Calculated properties

* V_O defect in the interface region of a-HfO2 on a-Al2O3, site in the amorphous Al2O3 film, 0.9 Å off interface 1, bonds to 2 aluminum and 1 hafnium: HISS (remark: one site in one model; shallow levels aren't counted; a lower structure may be missing) most stable defect charge state with the Fermi energy at the amorphous HfO2 valence-band edge 2 e, stable charge q with the Fermi energy at the amorphous HfO2 conduction-band edge 0.00 e
* defect complex of an oxygen vacancy and an added sulfur atom near the a-HfO2/a-SiO2 heterointerface, at a depth of 1.2 Å in amorphous HfO2 from interface 1: HISS (remark: one site in one model; shallow levels aren't counted; the passivant doesn't stay bonded at the defect; the defect moves or rebonds away from this site; includes a wider rearrangement of the stack; a more oxidized form may be more stable) most stable defect charge state with the Fermi energy at the amorphous HfO2 valence-band edge 6 e, stable charge q with the Fermi energy at the amorphous HfO2 conduction-band edge 0.00 e